{"formula": "O vacancy with added F near the Al2O3/In-terminated InP(001) interface", "case": "0.1 Å into the amorphous Al2O3 from interface 1, the upper cation-terminated (001) face of InP against Al2O3", "xc": "HSE06 hybrid DFT", "remark": "one site in one model; includes a wider rearrangement of the stack; not checked against measurements", "E_b,F (positive if bound) w.r.t. interstitial F 5.8 Å into amorphous Al2O3 at E_F = InP mid-gap [eV]": 2.93, "F binding energy, E_F at the bottom of the InP conduction band, reference interstitial F 5.8 Å into amorphous Al2O3, positive when bound [eV]": 1.61}